Computed values

Within r2SCAN+U, rhombohedral ErFe3B4O12 (R32, no. 155) is found to have a total magnetic moment μ_tot excluding 4f electrons of 0.00 μB per formula unit.
trigonal ZnIr3Sc2 (P-3m1, no. 164) was studied in DFT (r2SCAN), where its imaginary dielectric function ε_2 (interband only) at 0.5 eV equals 36, its imaginary dielectric function ε_2 (interband only) at 0.75 eV equals 20, its imaginary dielectric function ε_2 (interband only) at 1 eV equals 16, its imaginary dielectric function ε_2 (interband only) at 1.25 eV equals 26, its imaginary dielectric function ε_2 (interband only) at 1.5 eV equals 29 and its imaginary dielectric function ε_2 (interband only) at 2 eV equals 16.
tetragonal Cu3Pd4Cr (P4/mmm, no. 123) was studied in DFT (r2SCAN), where its chromium 3d occupation number per atom equals 4.8, its centroid of the occupied Cr 3d PDOS (E_F = 0) equals -1.84 eV, its palladium 4d occupation number per atom equals 9.4, its centroid of the occupied Pd 4d PDOS (E_F = 0) equals -2.89 eV, its copper 3d occupation number per atom equals 9.8 and its centroid of the occupied Cu 3d PDOS (E_F = 0) equals -2.14 eV.
monoclinic Ti4YCa3O12 (Pm, no. 6) was studied in hybrid DFT (HSE06), where its calculated bandgap equals 0.00 eV.
tetragonal V2YGe2 (I4/mmm, no. 139) was studied in DFT (r2SCAN), where its imaginary dielectric function ε_2 (interband only) at 0.5 eV equals 27, its imaginary dielectric function ε_2 (interband only) at 0.75 eV equals 27, its imaginary dielectric function ε_2 (interband only) at 1 eV equals 23, its imaginary dielectric function ε_2 (interband only) at 1.25 eV equals 23, its imaginary dielectric function ε_2 (interband only) at 1.5 eV equals 23 and its imaginary dielectric function ε_2 (interband only) at 2 eV equals 23.
tetragonal TiMg3SrN4 (I41/a, no. 88) was studied in DFT (r2SCAN), where its hull distance equals 0.0 meV atom⁻¹, its atomization energy per atom equals 4.68 eV/atom and its ρ equals 3.65 g/cm³.
orthorhombic AgCu3 (Cmmm, no. 65) was studied in DFT (r2SCAN), where its NN Cu–Cu separation equals 2.48 Å and its nearest-neighbour bond length d(Cu–Ag) equals 2.61 Å.
Within DFT (r2SCAN), orthorhombic BiSnAu6 (Pmm2, no. 25) is found to have a width of the hyperbolic frequency range of 0.00 eV and a mean ε2 over 800–2500 nm (interband only, no Drude term) of 55.